Simulation summary

DFT (LDA) run on Ag2FeCuSb2O8 (P-4) finished: density of states within about 0.4 eV of the Fermi level = 0.345 states/eV per atom, spin polarisation near the Fermi level = -31.60 %, largest spin moment on one atom = 3.615 μB
r2SCAN+SOC run on Ir₈Li₃MgGe₄ (I4/mmm, No. 139) finished: density of states within about 0.4 eV of the Fermi level = 0.230 states/eV per atom
MS-PBEl run on NiTa₂H₁₂ (P1̄, No. 2) finished: density of states within about 0.4 eV of the Fermi level = 0.166 states/eV per atom
DFT (r2SCAN) run on TaWNb₂Si₄As₄ (I4mm, No. 107), with the lattice vectors of TaWNb₂Si₄P₄ finished: density of states within about 0.4 eV of the Fermi level = 0.235 states/eV per atom, shear modulus (Hill average) = 137.8 GPa, Young's modulus (Hill average) = 343.7 GPa, elastic constant C11 = 454.6 GPa, elastic constant C12 = 77.39 GPa, elastic constant C13 = 131.3 GPa
r2SCAN-L run on Zr₂W₃TiC₆ (P4mm, No. 99), +1% isotropic strain within the (100) plane finished: density of states within about 0.4 eV of the Fermi level = 0.386 states/eV per atom
HISS run on NbCo2 (P63/mmc), -0.8% biaxial strain in the (0001) plane (remark: doubtful: the run may have ended in a false, metastable or unconverged electronic or spin state) finished: density of states within about 0.4 eV of the Fermi level = 0.371 states/eV per atom, spin polarisation near the Fermi level = 18.20 %, largest spin moment on one atom = 2.048 μB
rev-vdW-DF2 run on Sn₂V₂SSe₇ (P3m1, No. 156) finished: density of states within about 0.4 eV of the Fermi level = 0.612 states/eV per atom, spin polarisation near the Fermi level = -5.57 %, largest spin moment on one atom = 0.743 μB
DFT (LDA) run on HfVSe₃Te (Pm, No. 6), FM state finished: density of states within about 0.4 eV of the Fermi level = 0.586 states/eV per atom, spin polarisation near the Fermi level = 50.65 %, largest spin moment on one atom = 1.176 μB
LDA+SOC run on GaAs₅ (Cc, No. 9), under 6 GPa pressure finished: density of states within about 0.4 eV of the Fermi level = 0.338 states/eV per atom
rev-vdW-DF2 run on VSeS (Pm, No. 6) finished: density of states within about 0.4 eV of the Fermi level = 0.617 states/eV per atom, spin polarisation near the Fermi level = -8.47 %, largest spin moment on one atom = 0.631 μB
DFT (r2SCAN) run on CrZn3 (I4/mmm), spins alternating (110) planes finished: density of states within about 0.4 eV of the Fermi level = 0.435 states/eV per atom, largest spin moment on one atom = 3.499 μB, energy relative to the ferromagnetic start = 22.01 meV per Cr atom
DFT (LDA) run on Cr₆SnSi (R3̄, No. 148) finished: density of states within about 0.4 eV of the Fermi level = 0.813 states/eV per atom